compound	space group	system	method	result
SrPb<sub>2</sub>Te<sub>3</sub>	No. 164	-	DFT (LDA)	harmonic average of the effective mass of holes over crystal directions 0.196 m_0; Hill-averaged shear modulus G<sub>H</sub> 25.92 GPa; modulus of elasticity (Hill average) 65.46 GPa; stiffness matrix element C11 78.29 GPa; stiffness matrix element C12 21.51 GPa
zirconia	No. 29	-3% equibiaxial strain in (010)	DFT-PBEsol	harmonic average of the effective mass of holes over crystal directions 2.381 m_0; strain energy 25.43 meV per atom; average in-plane stress (tensile positive) -11.75 GPa